additional H atom in a-Ta₇₅Si₂₅, for 50% equilibrium filling of the most stable site under ideal H₂ gas, averaged over the simulated samples by PBEsol on rescaled r2SCAN geometries (remark: the same calculation in r2SCAN missed its lab check on diffusion barriers; a learned potential made the glass) => common logarithm of the gas pressure p (bar) at 25 °C -12.7, common logarithm of the gas pressure p (bar) at 100 °C -8.8, common logarithm of the gas pressure p (bar) at 400 °C -1.7
additional N atom in a-Ru₈₀P₂₀, for 50% equilibrium filling of the most stable site under ideal N₂ gas, averaged over the simulated samples by RPBE on rescaled r2SCAN geometries (remark: not checked against measurements; a learned potential made the glass) => common logarithm of the gas pressure p (bar) at 25 °C 37.0, common logarithm of the gas pressure p (bar) at 100 °C 31.5, common logarithm of the gas pressure p (bar) at 400 °C 21.5
additional Cl atom in a-Mo₂C, for 50% equilibrium filling of the most stable site under ideal Cl₂ gas, averaged over the simulated samples by PBEsol on rescaled r2SCAN geometries (remark: not checked against measurements; a site's energy may be too low, if the glass itself settled; a most stable site has a host atom moved to another place, and a lower one may have been missed; the glass itself settled at a site, which makes this unsure; a learned potential made the glass) => common logarithm of the gas pressure p (bar) at 25 °C 31.1, common logarithm of the gas pressure p (bar) at 100 °C 26.8, common logarithm of the gas pressure p (bar) at 400 °C 19.1
additional O atom in a-Ru₈₀P₂₀, cell-averaged, most favourable site 50 % filled, coexisting with ideal triplet O₂ gas by PBEsol on rescaled r2SCAN geometries (remark: not checked against measurements; a most stable site has a host atom moved to another place, and a lower one may have been missed; a learned potential made the glass) => common logarithm of the gas pressure p (bar) at 25 °C -13.8, common logarithm of the gas pressure p (bar) at 100 °C -9.1, common logarithm of the gas pressure p (bar) at 400 °C -0.8